Simulation summary

Formula & Symmetry & System & Method & Remark & Result \\
\hline
rhombohedral NaBa3SbO6 & No. 167 & neutral V_{Na} defect, calculated in a cell of 44 atoms & DFT (PBEsol) & - & cell spin magnetic moment 0.949 μ_B; largest on-site spin moment 0.066 μ_B \\
monoclinic ordered Ga0.5Al0.5Cl2 & No. 14 & S_{Cl} defect (site 2 of 4), 1/16 substitution & SCAN+rVV10 & - & calculated maximum bandgap in the neighbourhood of the Fermi energy 2.507 eV; calculated HOMO-LUMO gap 1.089 eV \\
monoclinic NbW2Mo8 & No. 12 & (100) facet, t_film = 11.2 Å & DFT (PBEsol) & - & average DOS within approximately ±0.2 eV of the Fermi level 0.791 states/eV per atom \\
CaAu2GaAl & P4/nmm & - & hybrid DFT (HSE06) & - & average DOS within approximately ±0.4 eV of the Fermi level 0.343 states/eV per atom \\
tetragonal MnCo5Ga2 & No. 139 & (100) facet, t_film = 6.0 Å & HISS & doubtful & vacuum work function 4.43 eV \\
hexagonal InSn & No. 187 & (11-20) facet, t_film = 14.6 Å & DFT (LDA) & doubtful: the cells may differ in a second way, such as a distortion that only some of them made, so their differences needn't come from the stated change & vacuum work function 4.12 eV \\
Zn2SnSiN4 & I-4 & neutral Zn-on-Si antisite, 40-atom cell & DFT (PBEsol) & doubtful & cell spin magnetic moment 0.253 μ_B; largest on-site spin moment 0.029 μ_B \\
tetragonal VFe4Pt5 & No. 123 & - & DFT (PBEsol) & - & formation energy -0.28 eV atom⁻¹ \\
Ge7Si4C3 & R3m & neutral Si vacancy (site 2 of 4), 42-atom cell, from the pure elements & PET-OMAD-S (machine-learned potential) & - & defect formation energy 0.30 eV \\
orthorhombic NiCu5Al6 & No. 65 & - & optB86b-vdW & - & average DOS within approximately ±0.4 eV of the Fermi level 0.239 states/eV per atom \\
monoclinic Ca3Ga4Al2 & No. 12 & neutral V_{Ca} defect (12-fold site), 27-atom supercell, referenced to the pure elements & SevenNet-0 (machine-learned potential) & - & defect formation energy 2.11 eV \\
monoclinic AgFeO2 & No. 15 & (001) facet, t_film = 5.0 Å & hybrid DFT (HSE06) & doubtful: it includes the strain energy of another functional's geometry & surface energy 0.02 J m-2 \\
monoclinic HfNb2Sn & No. 11 & (100) facet, t_film = 4.2 Å & MACE-MPA-0 (machine-learned potential) & - & surface energy 1.69 J m-2 \\
monoclinic TiHf2TaSe8 & No. 10 & - & rVV10 & - & bulk modulus B0 38 GPa \\
monoclinic Ga4BAs3Sb2 & No. 8 & neutral V_{Ga} defect (site 2 of 4), calculated in a cell of 30 atoms & hybrid DFT (HSE06) & - & calculated maximum bandgap in the neighbourhood of the Fermi energy 0.727 eV; calculated HOMO-LUMO gap 0.000 eV \\
A15 Mo3Al & - & Re_{Mo} defect, 1/24 substitution & DFT (r2SCAN) & - & substitutional energy 0.02 eV \\